La$_{2}$NTe (space group P4/nmm), (0 0 1)-oriented surface
functional: r²SCAN
work function: 1.67 eV

CdMg$_{2}$H$_{6}$ (space group P4$_{2}$/mnm)
functional: HSEsol
magnetic moment per atom: 0.00 μB/atom

Ru$_{4}$TiBa$_{6}$KO$_{18}$ (space group P$\bar{3}$m1)
functional: r²SCAN+rVV10
ΔE$_{f}$: -2.36 eV per atom

SiAs$_{4}$Se$_{8}$ (space group F$\bar{4}$3m), (1 0 0)-oriented surface
functional: r²SCAN+rVV10
IP: 5.20 eV

W$_{2}$TiCs$_{2}$TeO$_{12}$ (space group C2/m), (0 1 1)-oriented surface
functional: r²SCAN
specific surface energy: 0.68 J m⁻²

WIrAl (space group F-43m), neutral Al vacancy, Al-rich
functional: r²SCAN
defect formation energy: 4.43 eV

Ir$_{2}$Ta$_{4}$N (space group Fd$\bar{3}$m), (1 0 0)-oriented surface
functional: r²SCAN
specific surface energy: 2.70 J m⁻²

BaW2O6 (space group C2/m), (13-2) surface
functional: r²SCAN+U
specific surface energy: 0.54 J m⁻²

Ir$_{4}$Y$_{5}$Ge$_{10}$ (space group P4/mbm)
functional: r²SCAN
mass density: 8.86 g cm⁻³
energy above the convex hull of competing phases: 4 meV atom⁻¹
atomisation energy per atom: 5.47 eV per atom
DOS(E$_{F}$): 0.35 per eV per atom

AlAu$_{4}$Pd$_{5}$ (space group Cmmm), (1 0 0)-oriented surface
functional: GGA-PBEsol
specific surface energy: 1.55 J m⁻²

xenotime-type scandium orthoarsenate, Hf substituting for Sc
functional: r²SCAN+rVV10, against HSE06's band edges
donor ionization energy: 1.39 eV
acceptor energy level E$_{A}$ measured from the top of the valence band: 4.65 eV
depth of the defect's deepest level from the nearer band edge: 1.39 eV

CuNdSi (space group P6$_{3}$/mmc)
functional: r²SCAN
remark: 4f moments left out
magnetic moment per atom: 0.00 μB/atom

ordered BeSn$_{0.5}$Si$_{0.5}$P$_{2}$ (space group I$\bar{4}$)
functional: HSE
magnetic moment per atom: 0.00 μB/atom

LaTlTe$_{2}$ (space group R$\bar{3}$m)
functional: HSE
computed energy band gap: 1.33 eV

Al$_{4}$GaInTe$_{6}$ (space group Cm)
functional: HSE06+D3
magnetic moment per atom: 0.00 μB/atom

Cr$_{6}$CsGe$_{5}$Te$_{18}$ (space group P$\bar{3}$m1)
functional: r²SCAN+rVV10
G-modulus: 8 GPa
tensile modulus: 21 GPa

Pd$_{5}$MgTe (space group P4/mmm), (1 0 0)-oriented surface
functional: GGA-PBEsol
specific surface energy: 1.41 J m⁻²

WNb$_{2}$C$_{3}$ (space group P$\bar{6}$2m)
functional: r²SCAN
G-modulus: 152 GPa
tensile modulus: 393 GPa

CdHf (space group P$\bar{3}$m1)
functional: r²SCAN
G-modulus: 30 GPa
tensile modulus: 81 GPa

Al$_{12}$Cd$_{4}$BaS$_{21}$ (space group Fmm2), neutral Cd vacancy defect, cadmium-rich environment
functional: r²SCAN
defect formation energy: -0.20 eV

AlLaN$_{2}$ (space group I$\bar{4}$2d)
functional: r²SCAN+D4
mass density: 5.77 g cm⁻³
energy above the convex hull of competing phases: 171 meV atom⁻¹

NiSc$_{3}$Si$_{3}$ (space group C2/m)
functional: r²SCAN
mean atomic volume: 16.7 Å^3/atom

Ag$_{3}$O (space group P$\bar{3}$1m), (0001)-oriented surface
functional: r²SCAN
work function: 4.71 eV

Al3VO6 (space group P2/c)
functional: r²SCAN+U
max. atomic moment: 1.49 μB
spontaneous magnetization: 0.00 T
min(E$_{non}$-FM) − E$_{FM}$: -4 meV per magnetic atom